Task: estimate the SOGGA result for Pt2AuSn4 [R-3m].
Answer: DOS near EF (about ±0.4 eV) 0.345 states/eV per atom

Q: What does AM05 give for Ta_Mo in Nb2MoSi2 [P4/mbm] (1 in 6)?
A: The DOS near EF (about ±0.4 eV) is 0.628 states/eV per atom.